Compound; Symmetry; Functional; Remark; Formation energy referenced to the P63/mmc phases of NaBaPdH3 and LiBaPdH3 [meV atom⁻¹]
trigonal NaLiBa2Pd2H6; P-3m1, #164; PBEsol; doubtful: it includes the strain energy of another functional's geometry; -0.105